{"compound": "ZrLi2N2", "space_group": "P-3m1", "method": "r2SCAN, quasi-harmonic to first order", "thermal expansion along c at 300 K by r2SCAN [10⁻⁶/K]": 15.1}